Simulation summary

Within r²SCAN+rVV10, the etch step (*N)HfF3 + H2O(g) → *NH + HfF3(OH)(g) (H2O breaking the last Hf-N back bond; once the site has reacted with 2 HF; Hf in place of the reacting Si atom; the site also has a dative bond to *NH2) on β-Si3N4(0001) with 6.0 NH2 and 6.0 NH per nm² (1.50 nm² cell) is found to have a r(N–H) (newly formed bond, product) of 1.01 Å.